DFT results

TaPtAl in Imma | HSEsol | wavenumber of the lowest-lying optical phonon at the Brillouin zone centre (negative if imaginary): 62.92 cm-1
LiSiNO in R3m | PBEsol | wavenumber of the lowest-lying optical phonon at the Brillouin zone centre (negative if imaginary): 230.2 cm-1 | orientationally averaged electronic relative permittivity εr,∞: 3.543 | directionally averaged long-wavelength refractive index: 1.882 | optical birefringence (extraordinary minus ordinary): -0.175
LiScSn2O6 in R3 | SevenNet-0+D3(BJ) (machine-learned potential) | wavenumber of the lowest-lying optical phonon at the Brillouin zone centre (negative if imaginary): 161.3 cm-1
Ga4N3As in P3m1, +3% uniaxial strain parallel to [1-100] | r2SCAN | wavenumber of the lowest-lying optical phonon at the Brillouin zone centre (negative if imaginary): 58.16 cm-1